DFT results

crystal & symmetry & case & theory & remark & result \\
\hline
hexagonal LaScNiP2 (lanthanum scandium nickel phosphide) & No. 186 & La_Sc^{0} defect, 30-atom supercell, referenced to the pure elements & r²SCAN & - & formation energy 1.32 eV \\
orthorhombic YGeBi & No. 63 & - & HSE06 & doubtful: it includes the strain energy of another functional's geometry & heat of formation -0.67 eV atom⁻¹ \\
monoclinic Pb2RuBiO6 (lead ruthenium bismuth oxide) & No. 14 & (001) facet, film 4.2 angstroms in thickness & HSE06 & not the ground state & net spin moment 0.10 Bohr magnetons per atom \\
intermetallic AuCu2Sn4 & - & (0001)-oriented film, ~9 Å thick, indexed on the ordered crystal's axes, outermost Sn replaced by Bi & PBEsol & - & electron work function 4.25 eV \\